Computed values

Crystal, System, Functional, Remark, Result
pristine monoclinic HfO2(-111), "N atom (bonded to 3 Si, and to Hf of the surface) of intact adsorbed trisilylamine, coverage = 0.76/nm2", r2SCAN ΔSCF on r2SCAN+rVV10 geometries, "its lab check passed, but had no case like this; at best metastable, as a reacted form is lower", BE(N 1s) relative to E_vac of the surface prior to adsorption (single-line experimental calibration) 403.23 eV
β-Si3N4(0001) slab terminated by 6.0 NH2 and 6.0 NH per square nanometer of surface, "N atom (in BClH3N2; bonded to H, B and N) of the adsorbed product of the step N-BCl2* + N2H4 → N-BCl(NHNH2)* + HCl (earlier: BCl3 binds at N-H and loses Cl as HCl), coverage = 0.67/nm2", r2SCAN ΔSCF on r2SCAN+rVV10 geometries, "its lab check passed, but had no case like this; the product may have lower forms", BE(N 1s) relative to E_vac of the surface prior to adsorption (single-line experimental calibration) 403.44 eV; N 1s core-level shift with respect to the substrate line 3.02 eV; initial-state contribution to the substrate-referenced nitrogen 1s binding-energy shift 1.94 eV; ΔBE_final(N 1s) vs. substrate peak 1.08 eV